single zinc adatom on suspended monolayer HfSe2 (1T polytype) without defects; rev-vdW-DF2 on r2SCAN+rVV10 geometries (remark: the same calculation in r2SCAN+rVV10 missed its lab check; may not be converged); energy relative to the free atom (at the transition state for passing through) 2.39 eV
gas-phase ion-pair formation e⁻ + Mg(NEtMe)(OH) → Mg(OH)⁻ + NEtMe⁺ (rearranged) + e⁻; r2SCAN-D4//ωB97X-D3(BJ) (remark: not checked against measurements); thermochemical threshold energy at 0 K 7.00 eV
amorphous HfO2 surface with an OH density of 6.7 nm⁻², reaction O-H* + HfCl4 → O-HfCl3* + HCl at a full inhibitor layer of CF3COOH (bound by CF3COOH + OH* → C2O2F3* + H2O; 4.2 per nm²), less one molecule per cell,, supercell area 1.19 nm², p_gas = 10 Pa; transition-state theory on ωB97M-V//r2SCAN+rVV10 (remark: not checked against measurements; from a constrained structure, not a true saddle; one patch of a glass that a learned potential made; the products lie above the transition state; with estimated vibrations); log10 of the net rate per site in s⁻¹, ignoring competing reactions (150 °C) -0.8; log10 of the net rate per site in s⁻¹, ignoring competing reactions (250 °C) -0.7; log10 of the net rate per site in s⁻¹, ignoring competing reactions (350 °C) -0.7
gas-phase dissociative electron attachment e⁻ + SiMeBr3 → SiBr3⁻ + CH3; B2GP-PLYP-D3(BJ)//ωB97X-D3(BJ) (remark: not checked against measurements); thermochemical threshold energy at 0 K 0.71 eV
O in the core of the Σ5 (001) CSL twist boundary in bcc Mo, solute concentration per unit boundary area: 1.01 nm⁻²; r²SCAN (remark: this method missed its lab check); segregation energy from its most stable site in bulk Mo (negative if bound) (most stable site) -2.71 eV
gaseous CrO, name: chromium monoxide; CCSD(T)//ωB97X-D3(BJ) (remark: spin-contaminated); adiabatic ionization energy 8.12 eV
dissociation of adsorbed Al(C2H5)2I into adsorbed Al(C2H5)2 and I on the Al/Sc-terminated Al3Sc(111) surface; RPBE//rev-vdW-DF2 (remark: no saddle, as the path falls straight to the products); energy of the proposed path's top relative to the gas-phase reactant -0.65 eV
amorphous indium zinc oxide with an atomic In:Zn ratio of 1:3, O atom (bonded to 2 In and 2 Zn; 3.21 Å from the defect) at an O vacancy holding one H (charge +1; as H on metal; the missing O was bonded to 4 Zn; nearest metals Zn at 1.7 Å, Zn at 2.0 Å, Zn at 2.4 Å, Zn at 2.6 Å and Zn at 3.4 Å); r²SCAN (remark: not checked against measurements; a learned potential made the glass; includes a lasting rearrangement of the glass; without the cell's charged background, about 0.2 eV higher per unit of positive charge; with the core hole its sign may differ); initial-state O 1s binding-energy shift (relative to its element's mean in the defect-free film) 0.11 eV; initial-state O 1s binding-energy shift (relative to the same atom without the defect) 0.11 eV
θ-Al2O3 (C2/m, no. 12), Si_Al–H_i center, lowest formation energy configuration for each q; r²SCAN (remark: the pair may not be bound; not checked against measurements); transition level above valence band (+2/0) 2.72 eV; pressure coefficient of the transition level's height above the valence band (+2/0) 0 meV/GPa; pressure coefficient of the transition level's depth below the conduction band (+2/0) 45 meV/GPa
zinc-blende AsIn (F-43m, no. 216), Cu_i defect, BTE-RTA, T = 300 K, q = +1, n_def = 1e20 cm⁻³, carrier-phonon scattering not included; r2SCAN + T-matrix and Boltzmann transport (remark: this method missed its lab check on dopants that give free carriers; the defect's scattering is probably a little low; the host's gap nearly or wholly closes in this functional); phonon frequency (below which 50% of the heat is carried) 0.94 THz; phonon mean free path (below which 50% of the heat is carried) 410 nm
(0001) face of ruthenium with 25% of its hcp hollows filled by oxygen in a 2×2 superstructure, N atom (bonded to 2 C and Si) of intact adsorbed trimethyl(pyrrolidino)silane, θ = 0.99 nm⁻²; r2SCAN+rVV10; shortest bond length N-C 1.41 Å; longest bond length N-C 1.48 Å; bond length N-Si 1.75 Å; height above the adsorbate-free surface's top heavy atom 2.5 Å
bare Si(001)(2×1) in a four-dimer periodic model, reaction SiH2Cl2(g) → SiHCl2* + H* (dissociative adsorption) at the two atoms of one dimer (bare Si and bare Si), surface cell area 1.18 nm²; RPBE//r2SCAN+rVV10 (remark: r2SCAN+rVV10 missed its lab check on barriers; a barrierless path may exist); activation barrier (from the adsorbed state) 0.43 eV; transition-state energy (relative to the separated reactants) 0.52 eV; reverse barrier 2.13 eV; overall barrier (largest rise from any state to a later one) 0.52 eV
Cu(110) (clean surface), inhibitor layer of butanethiol (bound by BuSH → C4H9S* + ½ H2), 1.08 nm² surface unit cell; r2SCAN+rVV10 (remark: this method missed its lab check on layers' densities and losses); reaction energy per added molecule (from 0 to 0.9 per nm²) -2.01 eV; reaction energy per added molecule (from 0.9 to 1.9 per nm²) -2.15 eV; reaction energy per added molecule (from 1.9 to 2.8 per nm²) -2.15 eV; reaction energy per added molecule (from 2.8 to 3.7 per nm²) -1.71 eV; reaction energy per added molecule (from 3.7 to 4.6 per nm²) -1.80 eV; reaction energy per added molecule (from 4.6 to 5.6 per nm²) -1.18 eV
tin-doped ZrO2 in the polar Pca2_1 phase, Sn on 3.12% of cation sites, zero stress, one Zr31SnO64 SQS supercell, coherent switching, oxygen moving across the cation planes, Pbcm pathway; r2SCAN+rVV10; mean travel of the anions relative to the cations 0.703 Å; effective charge of an anion over its travel -2.03 e
gas-phase dissociation AlMe(nPr)⁻ → Al(nPr) + CH3⁻; ωB97M-V//ωB97X-D3(BJ) (remark: not checked against measurements); dissociation energy at 0 K 2.78 eV
aqueous conversion of [Zr(SO3)(OH)2(H2O)4] (dodecahedral, singlet, ligand bound by 2 O) to [Zr(SO3)(OH)2(H2O)2] (octahedral, singlet, ligand bound by 2 O), balanced by liquid water; ligand, in any protonation state: sulfite; PBE0-D3(BJ)/SMD//B3LYP-D4 with no outer waters (remark: not checked against measurements); standard Gibbs energy change at 25 °C -22.0 kJ/mol